Simulation summary

* zincblende AlN with 25% Gd cation substitution, unstressed, disorder represented by a single Al₃₆Gd₁₂N₄₈ quasirandom cell: DFT-LDA (remark: not checked against measurements) a-axis lattice constant 4.561 Å